First-principles data

Compound	Symmetry	Case	Theory	Result
Pb3Ti2SnO9	P4/mmm	at 3 GPa	r²SCAN	lattice constant a 3.974 Å; lattice constant c 11.87 Å; density 8.680 g/cm³; mean distance to the nearest neighbour 2.123 Å
monoclinic Pb$_{6}$S$_{5}$Se	P2/m	-	GGA-PBEsol	volume 26.0 Å³/atom
tetragonal CoNi$_{2}$Ge$_{6}$	I4/mmm	-	GGA-PBEsol	volume 14.9 Å³/atom
triclinic In$_{2}$Ga$_{2}$P$_{2}$SbAs	P1	-	r²SCAN	energy relative to the Pm order with 62% unlike pairs 11.02 meV/atom